DFT results

[r²SCAN+rVV10] beta-Si3N4 (0001) with 6.0 OH and 6.0 NH groups per nm², bis(cyclopentadienyl)dihydridomolybdenum adsorbed, 1.50 nm² supercell (remark: the slab has a lower form): minimum Mo(molecule)–H(surface) distance = 2.65 Å, adsorbate net charge from Bader analysis = 0.09 e
[ωB97M-V//ωB97X-D3(BJ)] gaseous WF2(OH)⁺, singlet, cation of: difluoro(hydroxo)tungsten (remark: a ground state's spin is unsure; spin-contaminated): ΔE_elec(triplet − singlet) = 0.11 eV
[r²SCAN+rVV10] clean Mo(110), Mo atom (in Cl4Mo; bonded to 4 Cl, and to 3 Mo of the surface) of the adsorbed product of the step MoCl5 → MoCl4* + Cl*, surface coverage 0.89 nm⁻² (remark: the product may have lower forms): shortest Mo-Cl bond distance = 2.43 Å, max. Mo-Cl bond distance = 2.61 Å, shortest bond length Mo-Mo (to the surface) = 2.45 Å, longest bond length Mo-Mo (to the surface) = 3.21 Å, height along the surface normal, measured from the adsorbate-free slab's topmost heavy atom = 2.0 Å
[LC-ωPBE-D3(BJ)/SMD//B3LYP-D4 with no outer waters] aqueous conversion of [Mg(C6H4O2)(H2O)4] (octahedral, singlet, ligand bound by 2 phenolic O) to [Mg(C6H5O2)(OH)(H2O)3] (octahedral, singlet, ligand bound by 1 phenolic O and 1 phenolic OH, protonated at coordinated phenolic O), balanced by liquid water; ligand, in any protonation state: catecholate (remark: not checked against measurements): standard Gibbs energy difference (products − reactants) at 25 °C = 21.9 kJ mol⁻¹
[LAK on r²SCAN geometries] InGaZnO4 (amorphous), Ga atom (bonded to 4 O; 3.73 Å from the defect) at an O vacancy holding one H (charge -1; as H on metal; the missing O was bonded to 2 Ga and 1 Zn; nearest metals Ga at 1.9 Å, Zn at 2.5 Å, Ga at 2.9 Å, Ga at 3.1 Å and In at 3.6 Å) (remark: such values missed their lab check; a learned potential made the glass; metals trap two of the electrons, and in HSE06 such forms are almost never as stable as charge +1; includes a lasting rearrangement of the glass): ⁷¹Ga NMR quadrupolar coupling parameter C_Q = 11.6 MHz
[r²SCAN+rVV10] SiCO glass without hydrogen (carbon content 9 at.%, represented by Si42C10O64), one Kr atom, at the bottleneck of one simulation cell, within a ring of 6 Si, 1 C and 5 O, centered 1.8 Å from the nearest atom of the unperturbed glass, shortest contact Kr···O 2.51 Å (remark: not checked against measurements; the glass is a bond-switching model): E_TS − E_gas for permeation (TS: highest point of the easiest path through the glass, gas: free-gas reference state) = 4.13 eV, diffusion barrier (highest point on the lowest-barrier path through the glass, relative to the lowest-energy site) = 4.48 eV, ΔE_ZPE for the barrier to permeation = 0.03 eV
[hybrid DFT (HSE06)] wurtzite Al0.67Sc0.33N with Lu on 8.33% of the cation sites, stress-free, one quasi-random Al28Sc16Lu4N48 cell (remark: this method missed its lab check): calculated electronic band gap (counting any defect levels) = 4.45 eV
[hybrid DFT (HSE06)] Ti on Mo's site beside O on S's site in free-standing monolayer 2H-MoS2 (remark: such values missed their lab check): double acceptor level (2-/1-) above E_v = 1.98 eV, double acceptor level (2-/1-) below E_c = 0.24 eV, absolute (-1/-2) transition level (vacuum level = 0) = -4.39 eV
[rev-vdW-DF2] single Mo adatom on bare Si0.5Ge0.5(100), with buckled dimers (p(2×2)), no reaction with the surface (remark: the same calculation in r2SCAN+rVV10 missed its lab check; may include a change of the surface itself; rests on an intact structure that is metastable against reacting with the surface): E_b = E_slab + E_atom − E_slab+atom = 4.48 eV
[r²SCAN+rVV10] free-standing (101) slab of polar orthorhombic (Pca21) HfO2 with 8 cation layers, polar axis: c, cell area: 36 Å², adsorbed H2O: 4 per face, H⁺ moved from positive to negative face: 1 (remark: not checked against measurements): mean Bader charge of the cations in cation layer 7 from the face the polarization points toward = 2.66 e, mean Bader charge of the cations in cation layer 8 from the face the polarization points toward = 2.67 e
[ωB97X-D3(BJ)] reactant complex of the gas-phase protolysis Nb((CH3)3CN)(N(CH3)2)3 + HCOOH → Nb((CH3)3CN)(N(CH3)2)2(HCOO) + HN(CH3)2, singlet state: Nb-N bond length (bond that breaks during the reaction) = 2.08 Å, Nb–N Mayer BO (bond cleaved in the reaction) = 0.63, H-O bond length (bond that breaks during the reaction) = 1.05 Å, H–O Mayer BO (bond cleaved in the reaction) = 0.78, r_Nb–O (bond formed during the reaction) = 3.89 Å, Mayer bond order (MBO) of the Nb–O bond created during the reaction = 0.05
[RPBE] lattice diffusion of Ge in fcc Cu (remark: the same calculation in r2SCAN missed its lab check): E_m of the Ge–vacancy complex on Cu sites = 0.68 eV
[r²SCAN-D4//ωB97X-D3(BJ)] product complex of the gas-phase reaction Hf(CH3O)(MeCp)2(CH3) + Si(OH)(NH2)3 → Hf(OSi(NH2)3)(CH3O)(MeCp)(CH3) + MeCpH, singlet; second reactant: a molecular model of a silanol on nitride; surface modeled: silicon nitride; MeCpH: 1-methylcyclopentadiene (remark: not checked against measurements): ΔH(298 K) relative to separated reactants = -56.1 kJ mol⁻¹
[RPBE//r²SCAN+rVV10] Ge(100)-(2×1), with one Cl on each dimer atom, etch step (*Ge)2GeCl2 → the surface without it + GeCl2(g) (GeCl2 leaving; once the site has reacted with 1 Cl2), 1.28 nm² cell (remark: not checked against measurements; includes the strain of a crowded layer): reaction energy to the adsorbed products, before desorption = -0.46 eV
[ωB97X-D3(BJ)] gaseous AlCl2(NiPr2)⁺, doublet, cation of: dichloro(diisopropylamido)aluminium: Hirshfeld charge on Al = 0.56 e, Hirshfeld partial charge on each chlorine atom = -0.12 e, Hirshfeld charge on the diisopropylamido ligand = 0.69 e, unpaired spin population on aluminum from Hirshfeld analysis = 0.03, Hirshfeld N_α − N_β for each Cl atom = 0.01, Hirshfeld spin population on the diisopropylamido ligand = 0.94
[DFT (r2SCAN)] Ti→Ru substitution (Ti in place of Ru) at the Σ3 (111)[1-10] symmetric tilt GB in CsCl-structure RuAl, Γ = 1/0.62 atoms/nm² (remark: not checked against measurements): minimum segregation energy over all sites, relative to a substitutional site in bulk RuAl (negative if bound) = -0.67 eV
[DD-PBE0 on HSE06 geometries] 4H-silicon carbide, titanium at the silicon position adjacent to a carbon monovacancy, 4H polytype, charge -1, spin 1/2, on the hexagonal site of C and the quasi-cubic site of Si, about Cs symmetry, nucleus: Ti with 3 C at 2.07 to 2.19 Å and 1 Si at 2.63 Å, part of the defect and with the most spin (remark: transition-metal guests' couplings missed their lab check; much of the isotropic part may be the PAW potential's error; the orbital term is left out, and may be large): isotropic hyperfine parameter a for ⁴⁷Ti = -0.06 MHz
[rev-vdW-DF2] Hf in place of one Rh atom 2.2 Å below the Rh(111) surface (remark: this method missed its lab check on pure metals): substitution energy E_sub (Hf on the Rh site, elemental solid reference states) = -2.98 eV, ΔE_seg (this site minus the equivalent site at 4.3 Å depth) = -0.56 eV
[r²SCAN+rVV10] alpha-cristobalite SiO2 (101) surface carrying 4.9 × 10¹⁴ single silanols/cm², band of the bend of OH bonded to Hf and Si (one mode per cell) at the reacting site before the step O-HfCl3* + N2H4 → O-HfCl2(NHNH2)* + HCl (earlier: HfCl4 binds at O-H and loses Cl as HCl), cell area 1.6 nm² (remark: such values missed their lab check in r2SCAN+rVV10): harmonic vibrational frequency = 1136 1/cm, harmonic frequency of the deuterated isotopologue (D replacing H) = 872 1/cm
[r²SCAN+rVV10] single Y atom on freestanding monolayer h-BN with one B vacancy, TS for passing through the sheet: atom-to-midplane distance of the sheet = 0.12 Å, Bader effective charge of Y, positive for electron loss = 2.03 e, Hirshfeld-partitioned spin magnetization on Y = 0.00 μ_B, N↑ − N↓ = 0 μ_B, shortest Y-N distance = 2.05 Å, shortest Y-B distance = 2.64 Å
[PBEsol ΔSCF on r²SCAN+rVV10 geometries] Ir(111) surface with a 1/4 ML (2×2) oxygen overlayer in fcc hollow sites, W atom (bonded to 6 F, and to O of the surface) of intact adsorbed WF6, surface coverage 0.98 nm⁻² (remark: not checked against measurements; partly dissociated, with a bond stretched by over 18%; a bond of the surface opens; less sure for a transition metal in a compound): XPS chemical shift of W 4f7/2 vs. W bonded to 6 F in WF6(g) (adsorbate-free surface work function added) = -5.00 eV
[a mean-field microkinetic model on optB88-vdW//rev-vdW-DF2 (worse than guessing on published processes)] thermal ALD of TiAl on Al-terminated γ-TiAl(110) from TiBr4, then Al(N(CH3)2)3, then H2, doses: 10 Pa for 2 s then 100 Pa for 10 s then 100 Pa for 10 s, with 5 s purges (remark: this model missed its lab check; saturation is unsure, as dense layers rebuild the surface; no growth of TiAl, with solid TiC favoured; that may be false, as this functional puts deposition too far uphill): net Al gain per ALD cycle at a substrate temperature of 100 °C = 0.00 atoms/nm², net Ti gain per ALD cycle at a substrate temperature of 100 °C = 0.00 atoms/nm²
[PBE0-D3(BJ)//ωB97X-D3(BJ)] loss of Br⁻ from Si2Br6 on gas-phase electron attachment to leave neutral SiBr3SiBr2, parent molecule: hexabromodisilane (remark: not checked against measurements): thermodynamic threshold (T = 0 K) = 0.44 eV
[scalar-relativistic r²SCAN] isolated neutral Cl–Br atom pair, lowest-energy electronic state found: highest occupied molecular orbital energy at a separation of 1.1 Å = -4.28 eV, highest occupied molecular orbital energy at a separation of 1.2 Å = -4.55 eV, highest occupied molecular orbital energy at a separation of 1.3 Å = -4.86 eV, highest occupied molecular orbital energy at a separation of 1.4 Å = -5.20 eV, highest occupied molecular orbital energy at a separation of 1.5 Å = -5.55 eV, highest occupied molecular orbital energy at a separation of 1.6 Å = -5.90 eV